According to LDA, a neutral Te-site vacancy (next to 1 Bi and 2 Sb) in a sheet of Bi1 Sb1 Te3 (20-atom cell, from the pure elements) (remark: doubtful: it includes the strain energy of another functional's geometry) has a formation energy of 1.4 eV.

According to PBE, a neutral Ti-site vacancy in Mo1 N2 Ti1 (P-6m2) (36-atom cell, from the pure elements) has a formation energy of 2.4 eV.